DFT results

GGA-PBEsol gives TiNiIn5 (P4/mmm) an energy of formation of -0.09 eV per atom.
PET-OMat-S+D3(BJ) (machine-learned potential) predicts that In3AlP3As (Cm, no. 8) (remark: without LO-TO splitting) has a top optical phonon of 418 cm⁻¹.
PBEsol+SOC gives Ru2NiPtO8 (Immm, no. 71) a net moment of 0.11 μB per atom.
PET-OMat-S+D3(BJ) (machine-learned potential) predicts that InGaS3 (Cmc21) (remark: without LO-TO splitting) has a top optical phonon of 377 cm⁻¹.
r²SCAN gives Zr2VN3 (C2/m, no. 12) a density of states within about 0.4 eV of the Fermi level of 0.315 states/eV per atom, a spin polarisation near the Fermi level of 22.41 % and a largest spin moment on one atom of 1.973 μB.
HSE predicts that α-beryllia (+2% biaxial strain in the (10-10) plane) has a computed band gap of 9.16 eV. In the lab, unstrained BeO (P63mc) shows a band gap of 10.6 eV.
GGA-PBEsol gives BaPtZn (P-6m2, no. 187) a resistivity at 300 K of 19.1 μΩ cm.
HSE gives SrHfNiAs2 (I-4m2, no. 119) a computed band gap of 0.57 eV.